DFT results

With r²SCAN, we obtain for tetragonal FeAl (P4/mmm, tetragonal) a μ_0M_s of 0.00 T and an absolute value of the spin polarization at E_F of 0.00 %. With r2SCAN+U+rVV10, we obtain for orthorhombic NiSO4 (Cmcm, orthorhombic) a μ_0M_s of 0.00 T and a lowest energy among non-FM spin configurations, referenced to FM of -10 meV per magnetic atom. With r2SCAN+U, we obtain for orthorhombic CaFe2O4 (Cmcm, orthorhombic) a μ_0M_s of 0.00 T and a lowest energy among non-FM spin configurations, referenced to FM of -110 meV per magnetic atom. Calculations on MnIr7 (Fm-3m) with r²SCAN yield a μ_0M_s of 0.00 T and an absolute value of the spin polarization at E_F of 0.00 %.